{"compound": "CoPd₂Sn₃Te₃", "space_group": "No. 29", "method": "r2SCAN meta-GGA", "bulk modulus K [GPa]": 88}
{"compound": "Sc₄Co₂GaGe", "space_group": "No. 123", "method": "r2SCAN meta-GGA", "bulk modulus K [GPa]": 98}
{"compound": "Sc₂HfC₂Bi₂", "space_group": "No. 166", "method": "r2SCAN+rVV10", "bulk modulus K [GPa]": 69}
{"compound": "Sm₂MnScO₆", "space_group": "No. 2", "method": "r2SCAN+U", "bulk modulus K [GPa]": 176}
{"compound": "Ag2ZrO3", "space_group": "C2/m", "method": "r2SCAN meta-GGA", "bulk modulus K [GPa]": 112}
{"compound": "MnVW₄Se₁₂", "space_group": "No. 174", "method": "r2SCAN+rVV10", "bulk modulus K [GPa]": 45}
{"compound": "Y₂Co₂BeSi", "space_group": "No. 12", "method": "r2SCAN meta-GGA", "bulk modulus K [GPa]": 102}
{"compound": "BaLa₆ThAs₇S", "space_group": "No. 123", "method": "r2SCAN+rVV10", "bulk modulus K [GPa]": 72}